Q: What does r2SCAN give for InRh4Ta3 (space group Pmma)?
A: The states at the Fermi level is 0.63 per eV per atom.